Calculated properties

Q: What does HSE give for a (110)-oriented surface of MgMnRhPt in F-43m (8.6 Å thick layer) (remark: doubtful: it includes the strain energy of another functional's geometry)?
A: The surface energy is 1.69 J/m2.

Task: estimate the PET-OMat-S (machine-learned potential) result for a (100)-oriented surface of SrAuCuGe2 in I-4m2 (6.5 Å thick layer).
Answer: surface energy 0.76 J/m2

Q: What does r²SCAN give for a (11-20)-oriented surface of BaNi3 in P6_3/mmc (10.2 Å thick layer)?
A: The surface energy is 1.23 J/m2.

Q: What does PET-OMat-S (machine-learned potential) give for a (010)-oriented surface of Pd5Au in Cmmm (11.7 Å thick layer)?
A: The surface energy is 1.52 J/m2.

Q: What does r²SCAN+SOC give for the (110) surface of BaCa in P4/nmm (9.9 Å film) (remark: doubtful: it includes the strain energy of another functional's geometry)?
A: The surface energy is 0.40 J/m2.

Q: What does MACE-MPA-0 (machine-learned potential) give for a (10-10)-oriented surface of Zn3Se2Te in P6_3mc (10.6 Å thick layer)?
A: The surface energy is 0.20 J/m2.

Task: estimate the HSE result for a (110)-oriented surface of Mg2ScZn in P4mm (13.3 Å thick layer) (remark: doubtful: it includes the strain energy of another functional's geometry).
Answer: surface energy 0.94 J/m2

Task: estimate the r²SCAN result for a (10-11)-oriented surface of Pt7Ag6 in R-3m (9.0 Å thick layer).
Answer: surface energy 1.36 J/m2

Q: What does PET-OMAD-S (machine-learned potential) give for a (100)-oriented surface of TiRh5 in Cmmm (3.8 Å thick layer)?
A: The surface energy is 2.50 J/m2.

Task: estimate the EAM (force field) result for a (010)-oriented surface of PtAg3 in C2/m (8.5 Å thick layer).
Answer: surface energy 1.40 J/m2

Task: estimate the HSEsol result for a (110)-oriented surface of Mg5AgIn4 in P4/mmm (4.6 Å thick layer) (remark: doubtful: it includes the strain energy of another functional's geometry).
Answer: surface energy 0.73 J/m2

Task: estimate the PET-OMat-S (machine-learned potential) result for the (100) surface of CrFe2Pd8 in C2/m (13.2 Å film) (remark: not the ground state).
Answer: surface energy 1.73 J/m2

Task: estimate the r²SCAN result for a (001)-oriented surface of Au2Ag in I4/mmm (18.4 Å thick layer).
Answer: surface energy 0.91 J/m2

Task: estimate the MACE-MPA-0 (machine-learned potential) result for a (100)-oriented surface of Hf3C2O in C2/m (14.6 Å thick layer).
Answer: surface energy 2.14 J/m2

Task: estimate the HSEsol result for a (110)-oriented surface of MgZrPd2 in P4/mmm (4.5 Å thick layer) (remark: doubtful: it includes the strain energy of another functional's geometry).
Answer: surface energy 1.33 J/m2

Task: estimate the r²SCAN result for a (11-20)-oriented surface of Na4AgI5 in R-3m (4.5 Å thick layer).
Answer: surface energy 0.19 J/m2